rhombohedral Li2YO6I in R-3, rhombohedral, (11-20) face, 10.3 Å film | DFT-PBEsol | ionization energy 6.6 eV
Cd4ZnTe5 in Cm, (010) surface, 4.5 Å film | DFT-r2SCAN | ionization energy 5.6 eV
InCl3, sheet | BLYP+D3 | ionization energy 7.8 eV
orthorhombic CdZnTe2 in Pmc2_1, orthorhombic, (110) face, 3.8 Å film | DFT-r2SCAN | ionization energy 5.6 eV
BiNbO4 in Cmc21, (110) surface, 11.3 Å film | DFT-r2SCAN | ionization energy 6.7 eV
monoclinic WMoS3Se in P2/m, monoclinic, free-standing 2D crystal, 2 layers | LAK | ionization energy 5.8 eV
RbBS3 in P21/c, (001) surface, 8.4 Å film | HISS | ionization energy 5.8 eV
thallium monofluoride, (010) surface slab, about 9 Å thick, with K for the outermost Tl | DFT (LDA) | ionization energy 4.7 eV
ReSeTe, V_Se^× center (site 1 of 2) in a sheet, 36-atom cell | r²SCAN+D3(BJ) | ionization energy 4.8 eV
rhombohedral CaHgI2 in R-3m, rhombohedral, (11-20) face, 11.0 Å film | N12 | ionization energy 5.5 eV
orthorhombic InGaAl3P5 in Imm2, orthorhombic, (100) face, 7.8 Å film | optB88-vdW | ionization energy 5.6 eV
MgC2 in P42/mnm, (110) surface, 5.5 Å film | DFT-HSE06 | ionization energy 7.2 eV
orthorhombic MgSi2O5 in Cmcm, orthorhombic, (001) face, 9.6 Å film | HSE12s | ionization energy 8.8 eV
monoclinic RbCo3O6 in C2/m, monoclinic, (010) face, 4.2 Å film | DFT-HSE06 | ionization energy 7.0 eV
monoclinic RhSbS3 in P2_1/m, monoclinic, free-standing 2D crystal, 3 layers | HSE06+D3(BJ) | ionization energy 5.3 eV
monoclinic CdClI in P2_1/m, monoclinic, free-standing 2D crystal, 2 layers | HSE06+D3 | ionization energy 7.1 eV
Na2ThAs2 in P-3m1, (10-11) surface, 17.2 Å film | DFT-HSE06 | ionization energy 4.7 eV
LiYF4 in I41/a, (001) surface, 10.7 Å film | MGGAC | ionization energy 9.5 eV
Cu2ZnSiSSe3 in Cm, (010) surface, 7.7 Å film | DFT (LDA) | ionization energy 5.4 eV
ZnSiO3 in Pnc2, (010) surface, 3.6 Å film | HISS | ionization energy 7.9 eV
monoclinic Hf3Ti2S10 in C2/m, monoclinic, free-standing 2D crystal, 2 layers | DFT-r2SCAN | ionization energy 6.4 eV
rhombohedral In4P3Sb in R3m, rhombohedral, (11-20) face, 10.7 Å film | DFT (LDA) | ionization energy 5.0 eV
trigonal In4P3As in P3m1, trigonal, (11-20) face, 10.5 Å film | DFT-HSE06 | ionization energy 5.6 eV
Ag2GeS3 in Cc, (010) surface, 6.0 Å film | HSEsol | ionization energy 6.5 eV
monoclinic Cd4S3Te in Cm, monoclinic, (010) face, 10.6 Å film | DFT-PBEsol | ionization energy 5.7 eV
monoclinic TiGeTe6 in C2/m, monoclinic, free-standing 2D crystal, 2 layers | HSE06+D3(BJ) | ionization energy 5.0 eV
CdHgS2 in R-3m, (10-10) surface, 5.9 Å film | PBEsol+D3(BJ) | ionization energy 4.5 eV
In3GaP3Sb in Amm2, (010) surface, 16.7 Å film | DFT-r2SCAN | ionization energy 4.7 eV
hexagonal BaTlSb in P6_3mc, hexagonal, (10-10) face, 4.2 Å film | DFT-r2SCAN | ionization energy 3.6 eV
CaPb2Br6, sheet | DFT (LDA) | ionization energy 7.1 eV
Ga2TeS, free-standing 2D crystal | DFT (LDA) (remark: doubtful) | ionization energy 5.1 eV
rhombohedral LaAgSeTe in R-3m, rhombohedral, (11-20) face, 11.8 Å film | DFT-HSE06 | ionization energy 5.0 eV